Computed values

When a shorted capacitor of polar (Pca21) Hf0.5Zr0.5O2 (001) between Nb(001) electrodes (8 cation planes thick, ordered alloy, bcc Nb strained to fit the film, abrupt single-domain model, polarization counted from cubic fluorite, planes counted from the interface that the polarization points away from) is calculated with r²SCAN+rVV10 (remark: not checked against measurements), the DOS(EF) of cation plane 1 is 0.13 per eV per cation, the DOS(EF) of cation plane 2 is 0.0083 per eV per cation, the DOS(EF) of cation plane 3 is 0.00054 per eV per cation, the DOS(EF) of cation plane 4 is 5.3e-05 per eV per cation, the DOS(EF) of cation plane 5 is 0.00011 per eV per cation and the DOS(EF) of cation plane 6 is 0.0014 per eV per cation. We ran r²SCAN+rVV10 on a short-circuited Mo(110)/wurtzite Al0.67Sc0.33N(0001)/Mo(110) capacitor (8 cation planes thick, ordered alloy with zigzag chains of the rarer cation, bcc Mo strained to fit the film, abrupt single-domain model, polarized from bottom to top, with one N moved from the film's outermost layer into the electrode at the top interface, one per 83 Å², neutral cell, planes counted from the interface that the polarization points away from) (remark: not checked against measurements) and found that its DOS(EF) of cation plane 1 is 0.043 per eV per cation, its DOS(EF) of cation plane 2 is 0.0048 per eV per cation, its DOS(EF) of cation plane 3 is 0.00062 per eV per cation, its DOS(EF) of cation plane 4 is 0.00012 per eV per cation, its DOS(EF) of cation plane 5 is 0.00044 per eV per cation and its DOS(EF) of cation plane 6 is 0.0017 per eV per cation. We ran r²SCAN+rVV10 on a polar Pca2_1 Hf0.5Zr0.5O2(001) slab between the O faces of two IrO2(100) electrodes shorted together (8 cation planes thick, ordered alloy, rutile IrO2 strained to fit the film, abrupt single-domain model, polarization counted from cubic fluorite, with 1/2 N added for each outermost cation at its top interface, polarized away from the top interface, planes counted from the interface that the polarization points away from) (remark: not checked against measurements; an electrode reconstructed) and found that its DOS(EF) of cation plane 1 is 0.040 per eV per cation, its DOS(EF) of cation plane 2 is 0.0018 per eV per cation, its DOS(EF) of cation plane 3 is 0.00012 per eV per cation, its DOS(EF) of cation plane 4 is 9.7e-06 per eV per cation, its DOS(EF) of cation plane 5 is 1.3e-05 per eV per cation and its DOS(EF) of cation plane 6 is 0.00015 per eV per cation. We ran r²SCAN+rVV10 on a short-circuited Re(0001)/Hf0.5Zr0.5O2(111)/Re(0001) capacitor with a polar Pca2_1 film (6 cation planes thick, ordered alloy, hcp Re strained to fit the film, abrupt single-domain model, polarization counted from cubic fluorite, planes counted from the interface that the polarization points away from) (remark: not checked against measurements) and found that its DOS(EF) of cation plane 1 is 0.051 per eV per cation, its DOS(EF) of cation plane 2 is 0.0028 per eV per cation, its DOS(EF) of cation plane 3 is 0.00015 per eV per cation, its DOS(EF) of cation plane 4 is 0.00032 per eV per cation, its DOS(EF) of cation plane 5 is 0.0049 per eV per cation and its DOS(EF) of cation plane 6 is 0.10 per eV per cation. We ran r²SCAN+rVV10 on a shorted capacitor of wurtzite Al0.67Sc0.33N (0001) between Si-ended CoSi2(111) electrodes (8 cation planes thick, ordered alloy with zigzag chains of the rarer cation, fluorite-type CoSi2 strained to fit the film, abrupt single-domain model, polarized from bottom to top, with one N vacancy in the outermost layer at the top interface, one per 83 Å², neutral cell, planes counted from the interface that the polarization points away from) (remark: not checked against measurements; an electrode reconstructed) and found that its DOS(EF) of cation plane 1 is 0.013 per eV per cation, its DOS(EF) of cation plane 2 is 0.0012 per eV per cation, its DOS(EF) of cation plane 3 is 0.00016 per eV per cation, its DOS(EF) of cation plane 4 is 6.1e-05 per eV per cation, its DOS(EF) of cation plane 5 is 0.00030 per eV per cation and its DOS(EF) of cation plane 6 is 0.0012 per eV per cation. We ran r²SCAN+rVV10 on a shorted capacitor of polar (Pca21) Hf0.5Zr0.5O2 (001) between Ti-ended TiN(111) electrodes (8 cation planes thick, ordered alloy, rock-salt TiN strained to fit the film, abrupt single-domain model, polarization counted from cubic fluorite, with V in place of all the outermost cations and 1/2 O added for each outermost cation at its top interface, polarized toward the top interface, planes counted from the interface that the polarization points away from) (remark: not checked against measurements) and found that its DOS(EF) of cation plane 1 is 0.18 per eV per cation, its DOS(EF) of cation plane 2 is 0.0078 per eV per cation, its DOS(EF) of cation plane 3 is 0.00078 per eV per cation, its DOS(EF) of cation plane 4 is 8.2e-05 per eV per cation, its DOS(EF) of cation plane 5 is 0.00017 per eV per cation and its DOS(EF) of cation plane 6 is 0.0027 per eV per cation. We ran r²SCAN+rVV10 on a wurtzite Zn0.67Mg0.33O(0001) capacitor with Ti(0001) electrodes under short-circuit boundary conditions (N = 8 cation planes, ordered zigzag-chain alloy, hcp Ti electrodes strained to the film, single domain, planes counted starting at the tail-side interface of P) (remark: not checked against measurements; an electrode reconstructed; an interface reacted) and found that its DOS(EF) of cation plane 1 is 0.068 per eV per cation, its DOS(EF) of cation plane 2 is 0.0058 per eV per cation, its DOS(EF) of cation plane 3 is 0.0015 per eV per cation, its DOS(EF) of cation plane 4 is 0.0011 per eV per cation, its DOS(EF) of cation plane 5 is 0.0013 per eV per cation and its DOS(EF) of cation plane 6 is 0.0066 per eV per cation. When ferroelectric orthorhombic (Pca2_1) Hf0.5Zr0.5O2(111) sandwiched between short-circuited Ir(111) electrodes (6 cation planes thick, ordered alloy, fcc Ir strained to fit the film, abrupt single-domain model, polarization counted from cubic fluorite, with 1/2 O removed and 1/2 N added for each outermost cation at its top interface, polarized toward the top interface, planes counted from the interface that the polarization points away from) is calculated with r²SCAN+rVV10 (remark: not checked against measurements), the DOS(EF) of cation plane 1 is 0.042 per eV per cation, the DOS(EF) of cation plane 2 is 0.0026 per eV per cation, the DOS(EF) of cation plane 3 is 0.00016 per eV per cation, the DOS(EF) of cation plane 4 is 0.00017 per eV per cation, the DOS(EF) of cation plane 5 is 0.0034 per eV per cation and the DOS(EF) of cation plane 6 is 0.068 per eV per cation. When a short-circuited SrIrO3(001)/wurtzite Al0.67Sc0.33N(0001)/SrIrO3(001) capacitor with IrO2-terminated electrodes (8 cation planes thick, ordered alloy with zigzag chains of the rarer cation, cubic perovskite SrIrO3 strained to fit the film, single domain, polarity named as it started, planes counted from the interface that the polarization points away from) is calculated with r²SCAN+rVV10 (remark: not checked against measurements; the electrode is strained by up to 5.1%; the film didn't stay uniform, so its phase and any polarization are only the starting ones; an electrode reconstructed; an interface reacted), the DOS(EF) of cation plane 1 is 0.018 per eV per cation, the DOS(EF) of cation plane 2 is 0.0011 per eV per cation, the DOS(EF) of cation plane 3 is 0.00026 per eV per cation, the DOS(EF) of cation plane 4 is 3.8e-05 per eV per cation, the DOS(EF) of cation plane 5 is 3.7e-05 per eV per cation and the DOS(EF) of cation plane 6 is 0.00023 per eV per cation. We ran r²SCAN+rVV10 on a short-circuited W(110)/ZrO2(001)/W(110) capacitor with a polar Pca2_1 film (8 cation planes thick, bcc W strained to fit the film, abrupt single-domain model, polarization counted from cubic fluorite, with 1/2 O added for each outermost cation at its top interface, polarized toward the top interface, planes counted from the interface that the polarization points away from) (remark: not checked against measurements) and found that its DOS(EF) of cation plane 1 is 0.097 per eV per cation, its DOS(EF) of cation plane 2 is 0.0064 per eV per cation, its DOS(EF) of cation plane 3 is 0.00033 per eV per cation, its DOS(EF) of cation plane 4 is 2.7e-05 per eV per cation, its DOS(EF) of cation plane 5 is 3.2e-05 per eV per cation and its DOS(EF) of cation plane 6 is 0.00038 per eV per cation. We ran r²SCAN+rVV10 on a short-circuited Mo(110)/ZrO2(001)/Mo(110) capacitor with a polar Pca2_1 film (8 cation planes thick, bcc Mo strained to fit the film, abrupt single-domain model, polarization counted from cubic fluorite, with 1/2 F added for each outermost cation at its top interface, polarized away from the top interface, planes counted from the interface that the polarization points away from) (remark: not checked against measurements) and found that its DOS(EF) of cation plane 1 is 0.053 per eV per cation, its DOS(EF) of cation plane 2 is 0.0027 per eV per cation, its DOS(EF) of cation plane 3 is 0.00015 per eV per cation, its DOS(EF) of cation plane 4 is 1.7e-05 per eV per cation, its DOS(EF) of cation plane 5 is 4.6e-05 per eV per cation and its DOS(EF) of cation plane 6 is 0.00063 per eV per cation. When (0001)-oriented wurtzite AlN between short-circuited titanium-terminated TiN(111) electrodes (8 cation planes thick, rock-salt TiN strained to fit the film, abrupt single-domain model, with 2/3 N added for each outermost cation at its top interface, polarized away from the top interface, planes counted from the interface that the polarization points away from) is calculated with r²SCAN+rVV10 (remark: not checked against measurements; an electrode reconstructed), the DOS(EF) of cation plane 1 is 0.00072 per eV per cation, the DOS(EF) of cation plane 2 is 0.00011 per eV per cation, the DOS(EF) of cation plane 3 is 1.5e-05 per eV per cation, the DOS(EF) of cation plane 4 is 4.2e-06 per eV per cation, the DOS(EF) of cation plane 5 is 2.8e-05 per eV per cation and the DOS(EF) of cation plane 6 is 0.00017 per eV per cation. When a shorted capacitor of wurtzite Al0.67Sc0.33N (0001) between Ti-ended TiN(111) electrodes (8 cation planes thick, ordered alloy with zigzag chains of the rarer cation, rock-salt TiN strained to fit the film, abrupt single-domain model, with Pt in place of the metal of the electrode's first plane at its top interface, polarized toward the top interface, planes counted from the interface that the polarization points away from) is calculated with r²SCAN+rVV10 (remark: not checked against measurements; the electrode is strained by up to 5.6%; an electrode reconstructed), the DOS(EF) of cation plane 1 is 0.10 per eV per cation, the DOS(EF) of cation plane 2 is 0.010 per eV per cation, the DOS(EF) of cation plane 3 is 0.0012 per eV per cation, the DOS(EF) of cation plane 4 is 0.00012 per eV per cation, the DOS(EF) of cation plane 5 is 8.2e-05 per eV per cation and the DOS(EF) of cation plane 6 is 0.00023 per eV per cation. When a short-circuited Mo(110)/HfO2(001)/Mo(110) capacitor with a polar Pca2_1 film (8 cation planes thick, bcc Mo strained to fit the film, abrupt single-domain model, polarization counted from cubic fluorite, with 1/2 N added for each outermost cation at its top interface, polarized away from the top interface, planes counted from the interface that the polarization points away from) is calculated with r²SCAN+rVV10 (remark: not checked against measurements), the DOS(EF) of cation plane 1 is 0.054 per eV per cation, the DOS(EF) of cation plane 2 is 0.0031 per eV per cation, the DOS(EF) of cation plane 3 is 0.00018 per eV per cation, the DOS(EF) of cation plane 4 is 1.5e-05 per eV per cation, the DOS(EF) of cation plane 5 is 4.4e-05 per eV per cation and the DOS(EF) of cation plane 6 is 0.00064 per eV per cation. When a shorted capacitor of polar (Pca21) HfO2 (001) between Ru(0001) electrodes (8 cation planes thick, hcp Ru strained to fit the film, abrupt single-domain model, polarization counted from cubic fluorite, polarized from bottom to top, with one O moved from the film's outermost layer into the electrode at the bottom interface, one per 79 Å², neutral cell, planes counted from the interface that the polarization points away from) is calculated with r²SCAN+rVV10 (remark: not checked against measurements; the electrode is strained by up to 6.4%; the moved atom left the layer that it was put in), the DOS(EF) of cation plane 1 is 0.068 per eV per cation, the DOS(EF) of cation plane 2 is 0.0038 per eV per cation, the DOS(EF) of cation plane 3 is 0.00025 per eV per cation, the DOS(EF) of cation plane 4 is 2e-05 per eV per cation, the DOS(EF) of cation plane 5 is 4.9e-05 per eV per cation and the DOS(EF) of cation plane 6 is 0.00052 per eV per cation.